First-principles data

Task: estimate the DFT (PBEsol) result for a coherent, periodic multilayer of rock-salt-type SrO and BaO with layers parallel to (110) (alternating layers 1 and 1 cation planes thick, mechanically free) (remark: not checked against measurements).
Answer: energy relative to 0.5 rock-salt SrO + 0.5 rock-salt BaO 90.6 meV per formula unit